Calculated properties

One Xe atom in Si40O40N18C10H14 model of amorphous SiOCN with 11 at.% hydrogen was studied in transition-state theory on r²SCAN+rVV10 (remark: not checked against measurements; the glass is a bond-switching model; may hold only below about 10^4 Pa; uncertain by an order of magnitude or more; a real film may be far more permeable), where its log10 of the permeability in mol/(m s Pa) (dilute gas, 25 °C, median over 5 cells) equals -55.5. CHCCH(ads) → CHC(ads) + CH(ads) on Mo(321) was studied in r²SCAN+rVV10//rev-vdW-DF2 (remark: the same calculation in rev-vdW-DF2 missed its lab check), where its activation barrier from the adsorbed reactant equals 0.73 eV. Ca-doped monoclinic ZrO2 (P21/c) with 3.12% of cation sites doped, charge-compensating O vacancies on 1.56% of O sites and uncompensated O vacancies on a further 3.12% (no applied stress, one SQS realization with cell contents Zr31CaO61) was studied in hybrid DFT (HSE06) (remark: not checked against measurements; only r2SCAN+rVV10 found the lowest electronic state), where its shortest edge of the pseudocubic cell equals 5.150 Å, its middle edge of the pseudocubic cell equals 5.198 Å and its longest edge of the pseudocubic cell equals 5.322 Å. gaseous TiF4(OMe2)⁺ (doublet, in loosely held pieces, cation of: (dimethyl ether)tetrafluorotitanium) was studied in ωB97X-D3(BJ), where its shortest Ti-F distance equals 1.726 Å and its Ti-O distance equals 4.203 Å. the aqueous conversion of [Cu(C6H6NO6)(H2O)]²⁻ (roughly tetrahedral, singlet, ligand bound by 1 amine N and 2 carboxyl O) to [Cu(C6H6NO6)]²⁻ (tetrahedral, singlet, ligand bound by 1 amine N and 3 carboxyl O) (balanced by liquid water; ligand, in any protonation state: nitrilotriacetate) was studied in LC-ωPBE-D3(BJ)/SMD//B3LYP-D4 with no outer waters (remark: not checked against measurements), where its standard Gibbs energy change at 25 °C equals -1.9 kJ/mol. Within r²SCAN+rVV10, a free-standing Hf0.5Zr0.5O2 slab (parent phase: monoclinic P21/c, orientation: (110), cation layers: 6) (bare, with alternating planes of hafnium and zirconium) (remark: not checked against measurements) is found to have a spacing between cation layers 1 and 2 (counted from the surface, mean of both faces) of 1.249 Å, a spacing between cation layers 2 and 3 (counted from the surface, mean of both faces) of 2.293 Å and a spacing between cation layers 3 and 4 (counted from the surface, mean of both faces) of 1.380 Å. Within HSE06-D3(BJ)//r²SCAN+rVV10, the reaction Si3H8(g) + H* → SiH3* + Si2H6(g) (exchange with a surface group; the molecule's Si atom gives one of its own H atoms to the leaving group, and takes the surface's) at a surface Si atom on hydrogen-covered silicon (001)-2×1 surface with its in-plane lattice parameter changed by +3.0% (lateral cell area of 2.51 nm²) (remark: not checked against measurements) is found to have an activation barrier (from the adsorbed state) of 1.85 eV, a transition-state energy (relative to the separated reactants) of 1.17 eV, a reverse barrier (from the adsorbed products) of 1.86 eV and an overall barrier (largest rise from any state to a later one, desorption included) of 1.85 eV. Within RPBE//rev-vdW-DF2, the reaction SiHOC(CH3)(CHC(CH3)(O))* → SiOC(CH3)(CHC(CH3)(O))* + H* on Ru(10-15) (remark: not checked against measurements; a bond is so stretched that an adsorbate may be little more than its pieces) is found to have a reaction energy (each species adsorbed separately) of -0.68 eV. Within r²SCAN+rVV10, the reaction Zr-O + H2 → Zr-H + H-O of one molecule with one Zr-O bond in ZrO2 in non-crystalline form (product, from one representative scissile bond (2.13 Å) with the attacked Zr centre bound to 6 O and the leaving-group O bound to 3 Zr at 110° and 143° to the scissile bond) (remark: a learned potential made the glass; other bonds change too; the attacked bond doesn't fully break) is found to have a Bader charge of the attacked Zr of 2.58 e, a Bader charge of the leaving O of -1.33 e, a Bader charge of the molecule's attacking H of -0.49 e and a Bader charge of the transferred H of 0.65 e. Within DFT (r2SCAN), Mo solute atom at an Ir lattice site, coherent TB on (111), in Ir (iridium) [Fm-3m] (remark: this method missed its lab check; the reference site may not be converged) is found to have a change in the fault energy per 1% of sites (estimated for a dilute random solution) of -9.6 mJ/m². Within DFT (r2SCAN), the Al_Ga–F_i pair in hexagonal gallium(III) nitride (charge +1, Cs symmetry, local vibrational mode: the 4th highest of 7, mostly of atoms other than the defect's F and Al, in a phonon gap) (remark: its lab check passed, but had no case like this) is found to have a harmonic wavenumber of 513 cm-1. Within r²SCAN+rVV10, the etch step (*Si)SiF3 + HF(g) + H2O(g) → *SiH + H2O(g) + SiF4(g) (HF breaking the last Si-Si back bond, with H2O as the proton's relay; once the site has reacted with 2 HF) on Si0.5Ge0.5(100)-(2×1) with one H per dimer atom (initial coordination shell of one Si at the site: 3 F at 1.58, 1.59 and 1.59 Å, 1 Si at 2.33 Å, supercell area 1.22 nm²) (remark: one random arrangement of the alloy) is found to have a length of the new Si-H bond in the product of 1.49 Å. interstitial H near the interface of amorphous Al2O3 on amorphous InGa3Zn2O8 (0.6 Å into the amorphous InGa3Zn2O8 from interface 1, bonded to 1 O at charge +1, bonded to 1 Ga + 1 Zn at charge -1) was studied in hybrid DFT (HSE06) (remark: one site in one model), where its net spin moment (charge state +1) equals 0.00 μB, its length of the H atom's shortest bond, to O (charge state +1) equals 0.962 Å and its intrinsic atomic orbital (IAO) charge of the H atom (charge state +1) equals 0.38 e. Within DFT-PBEsol, a Pt_Al center in CsCl-type ruthenium aluminide (remark: not checked against measurements) is found to have a change in formation energy at a hydrostatic volume change of -1.5% of 69 meV, a change in formation energy at a hydrostatic volume change of +1.5% of -62 meV, a change in formation energy at -2% biaxial strain in the (001) plane of 82 meV, a change in formation energy at +2% biaxial strain in the (001) plane of -97 meV, a change in formation energy at -1% strain under uniaxial stress along [100] of 14 meV and a change in formation energy at +1% strain under uniaxial stress along [100] of -17 meV. Within ωB97X-D3(BJ), the gas-phase ligand exchange Ti(N(CH3)2)3Cp + BH3 → TiH(N(CH3)2)2Cp + BH2N(CH3)2 is found to have a Ti-N distance (reacting bond in the first reactant) of 1.91 Å, a Ti-N Mayer bond order (reacting bond in the first reactant) of 1.00, a Hirshfeld charge on the Ti in the first reactant of 0.44 e, a B-H distance (reacting bond in the second reactant) of 1.20 Å, a B-H Mayer bond order (reacting bond in the second reactant) of 0.98 and a Hirshfeld charge on the B in the second reactant of 0.18 e. The reaction Si-N + H2O → Si-OH + H-N of one molecule with one Si-N bond in silicon-rich a-SiN:H ([H] = 13 at.%, cell composition Si52N56H16) (one typical 1.75 Å Si–N bond, bonded neighbours: 1 H and 3 N for the target Si, 3 Si for the outgoing N, whose back-bonds lie at 108° and 125° to the bond) was studied in PBE0-D3(BJ) on r²SCAN+rVV10 geometries (remark: not checked against measurements; the glass is a bond-switching model; other bonds change too), where its energy of the molecule beside the bond before it reacts (relative to the free gas and the empty glass) equals -0.56 eV. The (0001) stacking fault in VSi2 (vanadium disilicide) [P6_222] (R = 1/6[2-1-10]) was studied in RPBE on r²SCAN geometries (remark: the same calculation in r2SCAN missed its lab check), where its fault energy equals 321 mJ/m². Within ωB97M-V//ωB97X-D3(BJ), the gas-phase reaction Hf(CH3)2Cp2 + Si(O)(OSiH3)2 → Hf(OSi(CH3)(OSiH3)2)(CH3)Cp2 (second reactant: a molecular model of a silanone, which is an Si=O; surface modeled: silica) (remark: not checked against measurements) is found to have a reaction enthalpy at 298 K of -396.8 kJ/mol, a Gibbs energy of reaction at 100 °C and 1 bar of -320.1 kJ/mol, a Gibbs energy of reaction at 200 °C and 1 bar of -298.9 kJ/mol, a Gibbs energy of reaction at 300 °C and 1 bar of -277.8 kJ/mol and a Gibbs energy of reaction at 400 °C and 1 bar of -256.7 kJ/mol. Within harmonic transition-state theory on RPBE//rev-vdW-DF2, the reaction TaCp(CO)2* → Ta(CO)2* + (Cp)* on Si-terminated TaSi2(10-12) (remark: the surface itself rearranges; DFT didn't follow the whole path) is found to have a log10 of the forward rate constant in s⁻¹ (200 °C) of -15.9, a log10 of the forward rate constant in s⁻¹ (300 °C) of -11.0, a log10 of the forward rate constant in s⁻¹ (400 °C) of -7.5 and a log10 of the backward rate constant in s⁻¹ (300 °C, per site at unit coverages) of -6.8. Within optB88-vdW//r²SCAN+rVV10, tricarbonyl(trimethylenemethane)ruthenium adsorbed on Cu2O(100) with 5.6 bridging OH per nm² (a model of copper's native oxide) (1.43 nm² cell) (remark: not checked against measurements) is found to have a molecular adsorption energy (negative if bound) of -0.74 eV. antiparallel (AP) bilayer HfS2 at 50% of the sliding displacement from AbC/AcB to AbC/BaC (registry given bottom first, anions in caps, symmetric dual-gate FET doping, electronic T = 300 K, frozen ions) was studied in rev-vdW-DF2 (remark: not checked against measurements), where its electronic free energy relative to AbC AcB stacking with 3×10¹³ electrons per cm² equals 11.58 meV per unit cell. Within LDA on r²SCAN geometries, the I1 stacking fault on (0001) in Re [P63/mmc] (remark: not checked against measurements) is found to have a fault energy of 70.0 mJ/m². CCCHCHCC adsorbed on the TiSi2 (131) facet terminated by silicon and titanium (C54 structure, a axis shortest, c axis longest) was studied in rev-vdW-DF2, where its net Bader charge on the adsorbate equals -4.17 e, its work function change on adsorption (one adsorbate per 1.11 nm²) equals 0.18 eV and its highest harmonic wavenumber of the adsorbate equals 3043 cm-1. Within RPBE on r²SCAN+rVV10 geometries, one Pt atom on free-standing pristine monolayer InSe (remark: not checked against measurements) is found to have a barrier to pass through the sheet from its deepest site of 2.04 eV.